First-principles data

Within HSE06 (partly with r2SCAN force constants) + T-matrix, P at an interstitial site (P_i) in bixbyite In2O3 (charge state +5) (remark: not checked against measurements; the defect's scattering is probably a little low; a charged defect's resonance can depend on the cell's size; rough, as an atom is too loosely held to be harmonic) is found to have a lowest resonance frequency of phonon scattering from scattering phase shifts, sharp and broad resonances alike of 1.3 THz. Within r2SCAN + T-matrix, a Li-for-Zn substitution (Li_Zn) in GaInO4Zn (space group R3m) (ordered host, defect in charge state -1) (remark: not checked against measurements; the defect's scattering is probably a little low; a charged defect's resonance can depend on the cell's size; the real, disordered material conducts heat much less well) is found to have a lowest resonance frequency of phonon scattering from scattering phase shifts, sharp and broad resonances alike of 4.9 THz. Within r2SCAN + T-matrix, a Pd-for-Al substitution (Pd_Al) in alpha-Al2O3 (charge state +1) (remark: not checked against measurements; the defect's scattering is probably a little low; a charged defect's resonance can depend on the cell's size) is found to have a lowest resonance frequency of phonon scattering from scattering phase shifts, sharp and broad resonances alike of 9.0 THz. Within r2SCAN + T-matrix, an I-for-As substitution (I_As) in AsGa (charge state +2) (remark: not checked against measurements; the defect's scattering is probably a little low; a charged defect's resonance can depend on the cell's size) is found to have a lowest resonance frequency of phonon scattering from scattering phase shifts, sharp and broad resonances alike of 3.5 THz. Within r2SCAN + T-matrix, a substitutional Fe dopant (Fe_C) in C (space group Fd-3m) (net charge: +1, unpaired electrons: 1) (remark: not checked against measurements; leaves out scattering by the defect's spin or reorientation) is found to have a lowest resonance frequency of phonon scattering from scattering phase shifts, sharp and broad resonances alike of 7.3 THz. Mg at an interstitial site (Mg_i) in AsIn (charge state +2) was studied in PBEsol (partly with r2SCAN force constants) + T-matrix (remark: not checked against measurements; the defect's scattering is probably a little low; a charged defect's resonance can depend on the cell's size; the host's gap nearly or wholly closes in this functional), where its lowest resonance frequency of phonon scattering from scattering phase shifts, sharp and broad resonances alike equals 2.2 THz. H on P's site in zinc-blende AlP (space group F-43m) (charge +2, H relaxed off the site) was studied in HSE06 (partly with r2SCAN force constants) + T-matrix (remark: not checked against measurements; the defect's scattering is probably a little low; a charged defect's resonance can depend on the cell's size), where its lowest resonance frequency of phonon scattering from scattering phase shifts, sharp and broad resonances alike equals 6.8 THz. Within PBEsol (partly with r2SCAN force constants) + T-matrix, Fe at an interstitial site (Fe_i) in OZn (defect charge +2, spin magnetic moment 4 μB) (remark: not checked against measurements; the defect's scattering is probably a little low; a charged defect's resonance can depend on the cell's size; leaves out scattering by the defect's spin or reorientation; sensitive to a small gap between the defect's levels) is found to have a lowest resonance frequency of phonon scattering from scattering phase shifts, sharp and broad resonances alike of 1.6 THz. Within PBEsol (partly with r2SCAN force constants) + T-matrix, a Ta-for-C substitution (Ta_C) in 4H-CSi (space group P6_3mc) (4H, Ta_C(k), q = +3, Ta atom relaxed off-site, akin to an Ta_i–vacancy complex) (remark: not checked against measurements; the defect's scattering is probably a little low; a charged defect's resonance can depend on the cell's size; from a small supercell, whose images affect the defect strongly) is found to have a lowest resonance frequency of phonon scattering from scattering phase shifts, sharp and broad resonances alike of 3.3 THz. Interstitial Cu in BN (space group F-43m) (charge +1) was studied in HSE06 (partly with r2SCAN force constants) + T-matrix (remark: not checked against measurements; the defect's scattering is probably a little low; a charged defect's resonance can depend on the cell's size; from a small supercell, whose images affect the defect strongly), where its lowest resonance frequency of phonon scattering from scattering phase shifts, sharp and broad resonances alike equals 2.1 THz. A Mo-for-B substitution (Mo_B) in zinc-blende BP (defect charge +1, spin magnetic moment 2 μB) was studied in PBEsol (partly with r2SCAN force constants) + T-matrix (remark: not checked against measurements; leaves out scattering by the defect's spin or reorientation; from a small supercell, whose images affect the defect strongly), where its lowest resonance frequency of phonon scattering from scattering phase shifts, sharp and broad resonances alike equals 2.8 THz. Within HSE06 (partly with r2SCAN force constants) + T-matrix, Mg at an interstitial site (Mg_i) in Ge (charge state +2) (remark: not checked against measurements) is found to have a lowest resonance frequency of phonon scattering from scattering phase shifts, sharp and broad resonances alike of 3.8 THz. Within r2SCAN + T-matrix, Fe on Al's site in wurtzite AlN (space group P63mc) (neutral, 5 unpaired electrons) (remark: not checked against measurements; leaves out scattering by the defect's spin or reorientation) is found to have a lowest resonance frequency of phonon scattering from scattering phase shifts, sharp and broad resonances alike of 6.1 THz. A La-for-Hf substitution (La_Hf) in monoclinic HfO2 (space group P2_1/c) (charge state -1) was studied in PBEsol (partly with r2SCAN force constants) + T-matrix (remark: not checked against measurements; the defect's scattering is probably a little low; a charged defect's resonance can depend on the cell's size; the host's anharmonic force constants fit less well than usual), where its lowest resonance frequency of phonon scattering from scattering phase shifts, sharp and broad resonances alike equals 6.6 THz. Within HSE06 (partly with r2SCAN force constants) + T-matrix, a P-for-Be substitution (P_Be) in wurtzite BeO (charge state +1) (remark: not checked against measurements; the defect's scattering is probably a little low; a charged defect's resonance can depend on the cell's size; from a small supercell, whose images affect the defect strongly) is found to have a lowest resonance frequency of phonon scattering from scattering phase shifts, sharp and broad resonances alike of 3.0 THz. Within PBEsol (partly with r2SCAN force constants) + T-matrix, a W-for-Ge substitution (W_Ge) in rutile GeO2 (space group P4_2/mnm) (charge state +2) (remark: not checked against measurements; the defect's scattering is probably a little low; a charged defect's resonance can depend on the cell's size; rough, as a distortion around the defect is nearly unstable) is found to have a lowest resonance frequency of phonon scattering from scattering phase shifts, sharp and broad resonances alike of 1.1 THz.